Computed values

crystal	system	method	remark	quadrupole coupling C_Q of ¹⁷O [MHz]	field-gradient asymmetry η
reduced-density amorphous InGaZnO₄ (ρ = 5.53 g cm⁻³)	O atom (bonded to 1 In and 2 Ga; to 1 In and 3 Ga without the defect; 2.89 Å from the defect) at interstitial H (charge +1; as a hydroxyl; nearest metals Zn at 2.5 Å, Ga at 2.7 Å, In at 2.8 Å, Zn at 2.9 Å and Zn at 3.0 Å)	DFT-r2SCAN	such values missed their lab check; a learned potential made the glass	4.10	0.59